Within PET-OMAD-S (machine-learned potential), Mg$_{2}$Zn$_{3}$Al [R$\bar{3}$m] (+1.6% (0001) biaxial strain) is found to have a V/N of 16.8 A^3/atom. Zr$_{2}$SnSe$_{6}$ [P$\bar{3}$m1] was studied in rVV10, where its V/N equals 26.4 A^3/atom. LiYSSe [R3m] was studied in DFT-LDA, where its V/N equals 20.3 A^3/atom. TiSnPtSe$_{6}$ [P3m1] (+1.2% (0001) biaxial strain) was studied in rev-vdW-DF2, where its V/N equals 23.9 A^3/atom.